formula & symmetry & case & theory & result \\
\hline
Mn4FePtNi4 & P4mm & +0.8% biaxial strain in the (001) plane & optB88-vdW & mean density of states in a window of roughly ±0.2 eV centred on E$_{F}$ 0.830 states/eV per atom; spin polarization near E$_{F}$ -18.26 %; largest on-site spin moment 3.396 Bohr magnetons \\
NaCrSe$_{2}$ & P$\bar{3}$m1 & - & PBEsol & lowest zone-center optical phonon frequency (negative if imaginary) 121.8 1/cm \\
HgAsP & C2 & -3.6% axial strain in the [010] direction & PBEsol & lattice parameter along the a axis 6.842 Å; length of lattice vector b 5.335 Å; length of lattice vector c 7.392 Å; calculated density 7.752 g/cm³; average distance from each atom to its closest neighbor 2.474 Å; shortest bond length from Hg to its first coordination sphere 2.834 Å \\
Mn2Fe3Pt2Co & Pmm2 & - & HSE06 & mean atomic volume 14.0 Å³ per atom \\
MgAgPt$_{3}$Si & R3m & - & HSE06 & mean density of states in a window of roughly ±0.2 eV centred on E$_{F}$ 0.224 states/eV per atom \\
ScSnN$_{2}$ & P4/mmm & - & SCAN & mean density of states in a window of roughly ±0.2 eV centred on E$_{F}$ 0.278 states/eV per atom; Fermi-surface average of v$_{F}$ 7.637 10⁵ m/s \\
HfZr$_{3}$Ti$_{3}$Sn & P3m1 & - & SOGGA & formation energy -0.13 eV per atom \\
Ga4AsBi3 & P-43m & - & r2SCAN & mean atomic volume 29.5 Å³ per atom \\